First-principles data

According to r²SCAN, an O atom (bonded to 1 In, 1 Ga and 1 Zn; 2.26 Å from the defect) at interstitial H (charge -1; as H on metal; nearest metals Ga at 1.6 Å, Ga at 1.8 Å, Ga at 2.6 Å, Zn at 2.7 Å and Zn at 3.4 Å) in low-density amorphous InGaZnO4 (5.24 g/cm³) (remark: such values missed their lab check; a learned potential made the glass; usually not the lowest form at this charge) has a ¹⁷O C_Q of 5.00 MHz and a quadrupolar asymmetry of 0.53.